r2SCAN-L run on Sn₃Ge₃Si₂ [No. 160], neutral Sn vacancy defect (next to 1 Ge and 3 Sn), 32-atom supercell, referenced to the pure elements (remark: doubtful: it includes the strain energy of another functional's geometry) finished: ΔEf = 0.21 eV
r2SCAN meta-GGA run on hexagonal InGaO₃, substitutional H impurity at the O site (3-fold site), 1/18 substitution finished: a-axis length = 3.351 Å, lattice parameter c = 12.04 Å, average nearest-neighbor distance at the 3-coordinate dopant site = 1.973 Å, relative change in mean atomic volume = 1.092 %
N12 run on rutile iridium oxide finished: near-Fermi-level density of states (DOS, window half-width ≈ 0.4 eV) = 0.497 states/eV per atom
LAK run on MgHg2Te3 [Imm2] finished: theoretical lowest direct band-gap energy E_dir = 0.607 eV
r2SCAN+rVV10 run on GaAl₂Te₃ [No. 12], isolated sheet, 2-layer-thick film finished: electron affinity (EA) = 3.32 eV
r2SCAN meta-GGA run on Be₂Zn₄SeTe₅ [No. 8], substitutional Li impurity at the Zn site (site 4 of 4), 1/12 substitution finished: energy of substitution = -0.10 eV
HLE17 run on Ag5InF8 [I-4], neutral O interstitial, 28-atom cell (remark: doubtful) finished: theoretical largest spacing between adjacent energy levels near the Fermi level = 0.952 eV
DFT-LDA run on NiSn₃ [No. 176] finished: V/N = 20.8 A^3/atom